First-principles data

gas-phase reaction AlBr3 + HF → AlFBr2 + HBr | transition-state theory on PBE0-D3(BJ) (remark: not checked against measurements; the saddle lies below the separated products; the reactants first form a complex; the barrier from the reactants' complex may be much higher; at the collision or kT/h limit) | log10(k′/s⁻¹), with k′ the pseudo-first-order rate constant at 100 Pa co-reactant and 200 °C: 6.9